{"formula": "a-SrTiO3", "case": "reaction Ti-O + NH3 → Ti-NH2 + H-O of one molecule with one Ti-O bond, bond with min. ETS among those tested", "xc": "PBE0-D3(BJ) on r2SCAN+rVV10 geometries", "remark": "barely checked against measurements; a learned potential made the glass; probably about 0.2 eV too low, to judge by coupled cluster on molecules; the search is unsure in glasses with a metal; the attacked bond doesn't fully break", "activation barrier (from the molecule's lowest state beside the bond) [eV]": 0.18}